With DFT-r2SCAN, we obtain for Ta2Ni23CuIn4Te4 in Amm2 an energy of formation of -0.17 eV/atom.
Calculations on RbSr6InNb16O32 in Pm with DFT-r2SCAN yield an energy of formation of -2.77 eV/atom.
Calculations on Y2CdGa3Ge in P21/m with DFT-r2SCAN yield an energy of formation of -0.60 eV/atom.
Calculations on CuBe3AlO5 in P63mc with r2SCAN+U yield an energy of formation of -2.78 eV/atom.
With DFT-r2SCAN, we obtain for Ba2InSbO6 in Fm-3m an energy of formation of -2.41 eV/atom.
Calculations on double perovskite Ba2YOsO6 with DFT-r2SCAN yield an energy of formation of -2.78 eV/atom.
Calculations on Sr3Ti2O7 in Pmm2 with r2SCAN+U yield an energy of formation of -3.33 eV/atom.
Calculations on Zn3SeS2 in I-4m2 with DFT-r2SCAN yield an energy of formation of -0.93 eV/atom.
With DFT-r2SCAN, we obtain for LiYO2 in R-3m an energy of formation of -3.07 eV/atom.
Calculations on Tl2Ca(CN2)2 in P-3m1 with r2SCAN+rVV10 yield an energy of formation of -0.42 eV/atom.
Calculations on RaSi2S5 in I-42d with DFT-r2SCAN yield an energy of formation of -1.27 eV/atom.
Calculations on In2TeS2 in Cm with r2SCAN+rVV10 yield an energy of formation of -0.56 eV/atom.
With r2SCAN+rVV10, we obtain for SrEr2Te4 in R-3m an energy of formation of -1.69 eV/atom.
With DFT-r2SCAN, we obtain for Mg2Pd6B in Fm-3m an energy of formation of -0.60 eV/atom.
With r2SCAN+U+rVV10, we obtain for Cu14MgO16 in P-1 an energy of formation of -0.88 eV/atom.
Calculations on PrCuGe3 in Cmmm with DFT-r2SCAN yield an energy of formation of -0.46 eV/atom.
With DFT-r2SCAN, we obtain for Zr32BC24N7 in P4/mmm an energy of formation of -1.24 eV/atom.
Calculations on SrH2Te2O8 in P21/c with DFT-r2SCAN yield an energy of formation of -1.45 eV/atom.
Calculations on Ti6Sn2O in P-3m1 with DFT-r2SCAN yield an energy of formation of -0.94 eV/atom.
With r2SCAN+rVV10, we obtain for Tl13Sb5O2 in P-1 an energy of formation of -0.26 eV/atom.
Calculations on ordered Mg0.5Zn0.5Co in I4/mmm with DFT-r2SCAN yield an energy of formation of 0.10 eV/atom.
Calculations on Ti4Sn11TeO32 in Fmmm with r2SCANh yield an energy of formation of -2.14 eV/atom.
Calculations on MoFe6As4 in I4mm with DFT-r2SCAN yield an energy of formation of 0.04 eV/atom.
With DFT-r2SCAN, we obtain for ZnBe2N2 in P-3m1 an energy of formation of -0.72 eV/atom.
Calculations on In4N3 in I-4m2 with r2SCAN+rVV10 yield an energy of formation of -0.09 eV/atom.
Calculations on CsSc16Hf6Te36 in P2/m with r2SCAN+rVV10 yield an energy of formation of -1.29 eV/atom.
Calculations on wurtzite beryllium telluride with r2SCANh yield an energy of formation of -0.50 eV/atom.
Calculations on HfCd in P4/nmm with DFT-r2SCAN yield an energy of formation of -0.10 eV/atom.
Calculations on BaSmPt4 in F-43m with DFT-r2SCAN yield an energy of formation of -0.94 eV/atom.
With DFT-r2SCAN, we obtain for Bi8Cu7S15 in Pm an energy of formation of -0.31 eV/atom.
With DFT-HSE06, we obtain for Ca2VO4 in Pbam an energy of formation of -2.91 eV/atom.
With HSE06+D3, we obtain for Cu2S (copper(I) sulfide) in P63/mmc an energy of formation of -0.13 eV/atom. As measured, it has a formation enthalpy of -19 kcal/mol (II, 298 K).